We ran RPBE on C in an interstitial site at the commensurate B20 CoSi(001)/TiN(111) interface with N termination on the TiN side (Γ = 1/1.15 atoms/nm², 6:15 interface supercell, twisted by 0°, TiN lattice strained 1.5% and -2.4%) (remark: not checked against measurements; an idealized interface, with no sites tried inside the TiN; the host has moments that may be an artifact; the interface was relaxed in a higher electronic state) and found that its E_seg at the most stable site, relative to a bulk CoSi interstitial site (negative = bound) is -3.39 eV. When an O atom (in C2H4O; bonded to C, and to Si of the surface; accepting an H bond from N) of reacted MeCHO (turned into C2H6NO (with NH2 from the slab, on Si)) on β-Si3N4 (0001) with surface densities of 6.0 nm⁻² for NH2 and 6.0 nm⁻² for NH (at a coverage of 0.67/nm²) is calculated with HSE06 ΔSCF on r2SCAN+rVV10 geometries (remark: not checked against measurements; other products may be lower), the core-level O 1s binding-energy shift (relative to O bonded to C in gaseous MeCHO) is -3.15 eV. When the reaction TiCpN* → TiN* + (Cp)* on N/Ti-terminated TiN(100) is calculated with harmonic transition-state theory on RPBE//rev-vdW-DF2, the 200 °C forward rate constant, log10(k/s⁻¹) is -7.8, the 300 °C forward rate constant, log10(k/s⁻¹) is -4.2, the 400 °C forward rate constant, log10(k/s⁻¹) is -1.6 and the log10 of the backward rate constant in site⁻¹ s⁻¹ at 300 °C and unit coverages is 11.1. When the reaction N-H* + Hf(NMe2)4 → N-Hf(NMe2)3* + HNMe2 (first ligand exchange) on aminated monoclinic HfO2(001), with 3.8 bridging NH2 and 3.8 bridging OH per nm² (1.06 nm² cell) is calculated with r2SCAN+rVV10, the ZPE correction to the activation barrier, relative to the adsorbed state is -0.10 eV, the zero-point correction to E_TS, with the separated reactants as the zero of energy is -0.09 eV, the ZPE shift of the initial-state adsorption energy (before reaction) is 0.01 eV and the ZPE contribution to the overall reaction energy, with reactants and products both at infinite separation is -0.02 eV. When rubidium graphite [#70] (relaxed using the r2SCAN functional, a the shortest axis and c the longest) is calculated with r2SCAN + Boltzmann transport with a constant mean free path (remark: not checked against measurements), the orbital contribution to the transverse MR ratio (3-axis avg., B·λ = 100 T·nm) is 1.5 %, the orbital contribution to the transverse MR ratio (3-axis avg., B·λ = 1000 T·nm) is 52 %, the longitudinal orbital MR (three-axis average, field × mean free path = 100 T nm) is 0.84 % and the longitudinal orbital MR (three-axis average, field × mean free path = 1000 T nm) is 23 %. We ran r2SCAN+rVV10//rev-vdW-DF2 on Al(N(CH3)2)2(dmap) adsorbed on Al/Ni-terminated NiAl(110) (dmap: 1-dimethylamino-2-propoxide) (remark: the same calculation in rev-vdW-DF2 missed its lab check) and found that its chemisorption or physisorption energy (negative if bound) is -2.67 eV and its formation energy (reference states: Al(s), CH4(g), H2O(g), NH3(g), H2(g)) is 4.61 eV. We ran HSE on the copper–nitrogen complex (Cu(Zn)–N(O)) in B4 zinc(II) oxide (charge 0, spin 1, about C1 symmetry, nucleus: Zn with 1 N at 1.96 Å and 3 O at 1.97 to 2.00 Å, 3.16 Å from the atom with the most spin) (remark: the isotropic part lacks core polarization) and found that its isotropic hyperfine coupling constant of ⁶⁷Zn is -10.6 MHz and its ⁶⁷Zn anisotropic hyperfine constant b (A∥ = a + 2b) is 1.07 MHz. When the reactant complex of the gas-phase oxidative addition Ru(chd)(CO)2 + Si2H6 → Ru(SiH3)2(chd)(CO)2 (singlet; chd: 1,3-cyclohexadiene) is calculated with PBE0-D3(BJ)//ωB97X-D3(BJ) (remark: not checked against measurements), the 298 K enthalpy referenced to the isolated reactants is -120.3 kJ mol⁻¹.